Simulation summary

monoclinic BaSrY2F10 (C2/m) | r²SCAN50 (remark: doubtful: it includes the strain energy of another functional's geometry) | energy of mixing ΔE_mix (reference states: SrYF5 and BaYF5, both in space group Immm): -9.260 meV/atom